Computed values

Q: What does DD-r2SCANH give for Mg2CdZnS4 [P3m1]?
A: The theoretical minimum direct band gap is 3.695 eV.

Task: estimate the r2SCAN meta-GGA result for IrCu2Al4 [Cmmm] (at a pressure of 4.5 GPa).
Answer: cell length a 6.026 angstrom, b-axis length 8.024 angstrom, c-axis lattice parameter 4.033 angstrom, density 7.277 g/cm³, mean nearest-neighbour (NN) spacing 2.504 angstrom and minimum first-shell coordination distance d_min of Cu 2.500 angstrom

Task: estimate the HSE06 hybrid DFT result for SrCaZnP2 [Cmc21] (-3% biaxial strain in the (001) plane).
Answer: theoretical minimum direct band gap 1.828 eV, E_strained − E_unstrained 16.43 meV per atom and average in-plane normal stress (+ tensile, − compressive) -3.778 GPa

Q: What does r2SCAN meta-GGA give for TiMnCo4 [F-43m] (+3% biaxial strain in the (001) plane, other dimensions held) (remark: doubtful)?
A: The average DOS within approximately ±0.2 eV of the Fermi level is 0.972 states/eV per atom, the spin polarization near the Fermi level is -54.20 % and the maximum site-projected spin moment is 3.633 μB.

Q: What does SevenNet-l3i5 (machine-learned potential) give for Ti4Rh4Sb3As [P-43m]?
A: The volume is 19.1 Å³/atom.

Task: estimate the HSE06 hybrid DFT result for RbAlAsH [P63mc].
Answer: compression modulus 36 GPa

Task: estimate the r2SCAN meta-GGA result for cobalt metal [Pm-3n].
Answer: net magnetic moment μ 1.86 μ_B/atom
When Co (P63/mmc) is measured, the saturation moment per atom is 1.73 μB (bulk value).

Task: estimate the r2SCAN meta-GGA result for VPdAu [Pmmm] (-1% uniaxial strain along [001]).
Answer: volume 14.9 Å³/atom